Q: What does PET-MAD-S 1.6 (machine-learned potential) give for the orthorhombic Au3CuGa2(001) surface (Pmmn) (t_film = 10.8 Å)?
A: The surface energy is 0.89 J/m2.

Task: estimate the TM result for the monoclinic Ag3Au4In2(100) surface (C2/m) (t_film = 8.8 Å) (remark: doubtful: it includes the strain energy of another functional's geometry).
Answer: surface energy 1.23 J/m2

Q: What does MS-PBEl give for the tetragonal Al3CePd(100) surface (I4mm) (t_film = 10.6 Å) (remark: doubtful: it includes the strain energy of another functional's geometry)?
A: The surface energy is 1.45 J/m2.

Task: estimate the HISS result for the monoclinic AlGaInP3(010) surface (Cc) (t_film = 5.9 Å) (remark: doubtful: it includes the strain energy of another functional's geometry).
Answer: surface energy 1.02 J/m2

Task: estimate the PBEsol result for the (11-20) surface of Y2CN2O2 (P-3m1) (3.7 Å film).
Answer: surface energy 0.89 J/m2

Q: What does PBEsol give for the tetragonal Al3V2(100) surface (P4/m) (t_film = 9.0 Å)?
A: The surface energy is 2.22 J/m2.

Task: estimate the LDA result for the (001) surface of CaPtH4 (Immm) (10.2 Å film) (remark: doubtful: it includes the strain energy of another functional's geometry).
Answer: surface energy 0.33 J/m2

Task: estimate the N12 result for the hexagonal CuLuSi(11-20) surface (P63/mmc) (t_film = 4.1 Å) (remark: doubtful: it includes the strain energy of another functional's geometry).
Answer: surface energy 1.72 J/m2

Q: What does r2SCAN+D3(BJ)-ATM give for the (10-10) surface of Cs5CuAs2 (R-3m) (5.3 Å film) (remark: doubtful: it includes the strain energy of another functional's geometry)?
A: The surface energy is 0.28 J/m2.

Q: What does PET-OMat-S (machine-learned potential) give for the (10-11) surface of ThCd2 (P6/mmm) (8.0 Å film)?
A: The surface energy is 0.82 J/m2.

Q: What does r2SCAN give for the (110) surface of ZrTiPdIn (P4mm) (10.6 Å film)?
A: The surface energy is 1.41 J/m2.

Task: estimate the PET-OMat-S (machine-learned potential) result for the hexagonal Sc2Se(10-10) surface (P63/mmc) (t_film = 9.2 Å).
Answer: surface energy 1.04 J/m2

Task: estimate the PET-MAD-S 1.6+D3(BJ) (machine-learned potential) result for the tetragonal As5BGa2In2(100) surface (I-4m2) (t_film = 5.9 Å).
Answer: surface energy 0.79 J/m2

Q: What does LDA give for the (10-11) surface of Co5Ge3 (P63/mcm) (5.6 Å film) (remark: doubtful: it includes the strain energy of another functional's geometry)?
A: The surface energy is 2.60 J/m2.

Task: estimate the PBEsol result for the hexagonal Ag6LaSr2(10-10) surface (P6/mmm) (t_film = 21.3 Å).
Answer: surface energy 0.82 J/m2

Task: estimate the r2SCAN+rVV10 result for the trigonal Al2O6PbZr(10-10) surface (P-3m1) (t_film = 11.9 Å).
Answer: surface energy -0.10 J/m2